Computed values

Within r2SCAN meta-GGA, the fluorine–scandium complex (F$_\text{i}$–Sc$_\text{Ga}$) in wurtzite GaN (space group P6$_3$mc) (net charge -1 e) (remark: such values missed their lab check) is found to have an initial-state shift in N 1s core-electron binding energy (ΔCEBE) from its perfect-crystal value, for a single atom 2.0 Å from the defect center of -1.06 eV, an initial-state N 1s core-level binding-energy shift relative to the perfect crystal, averaged over 2 atoms 2.1 Å from the defect center of -1.19 eV, an initial-state N 1s BE shift vs. pristine bulk (one atom at 3.0 Å from the defect center, lower-valued of 2 distinct environments there) of -0.75 eV, an initial-state ΔE$_B$(N 1s) w.r.t. perfect crystal (avg. of 2 atoms at r = 3.0 Å from defect center, higher-valued of 2 site types at this r) of -0.69 eV, an initial-state shift in N 1s core-electron binding energy (ΔCEBE) from its perfect-crystal value, for a single atom 3.1 Å from the defect center of -0.87 eV and an initial-state shift in N 1s core-electron binding energy (ΔCEBE) from its perfect-crystal value, for a single atom 3.7 Å from the defect center of -0.21 eV.